nickel ditelluride in Cmcm, orthorhombic / r2SCAN+rVV10 / mass density: 7.569 g/cm^3 / mean nearest-neighbour distance: 2.533 Å / lattice parameter a: 3.820 Å / cell parameter along the b axis: 13.09 Å / unit-cell parameter c: 5.510 Å / smallest separation between any nickel atom and another atom: 2.524 Å [measured: NiTe2 (P-3m1): density 7.72 g/cm³ (directly measured)]
WMnMg2O6 in P21/c, monoclinic / GGA-PBEsol / mass density: 6.103 g/cm^3 / mean nearest-neighbour distance: 1.962 Å / lattice parameter a: 5.107 Å / cell parameter along the b axis: 5.305 Å / unit-cell parameter c: 9.220 Å / conventional unit-cell parameter β: 123.4 deg
CaBa2F6 in I4/mmm, tetragonal / HSE / mass density: 4.569 g/cm^3 / mean nearest-neighbour distance: 2.378 Å / lattice parameter a: 4.391 Å / average distance from the Ca site to its 6 nearest neighbors: 2.198 Å
InScLa2O6 in C2/m, monoclinic / HSE / mass density: 6.493 g/cm^3 / mean nearest-neighbour distance: 2.145 Å / lattice parameter a: 10.03 Å / cell parameter along the b axis: 5.757 Å / unit-cell parameter c: 5.753 Å / conventional unit-cell parameter β: 124.8 deg